First-principles data

At the PBE level, the (110) surface of Ta3Mo3N4 [P4mm] (6.5 Å film) shows an average distance from each atom to its closest neighbor of 2.093 angstrom, a vertical distance between the film's topmost and bottommost nuclei of 4.809 angstrom and a shortest nearest-neighbor distance of 2.047 angstrom.